| compound | method | length of the newly formed Hf–H bond in the first product [Å] | Mayer bond index for the Hf-H bond formed in the first product | Hirshfeld charge of Hf in the first product [e] | B–F internuclear separation for the new bond in the second-listed product [Å] | B–F Mayer bond order in the second product (new bond) | B Hirshfeld charge (product 2) [e] |
|---|---|---|---|---|---|---|---|
| gas-phase ligand-exchange reaction HfH2F2 + BH3 → HfH3F + BH2F | ωB97X-D3(BJ) | 1.85 | 0.96 | 0.81 | 1.32 | 1.21 | 0.26 |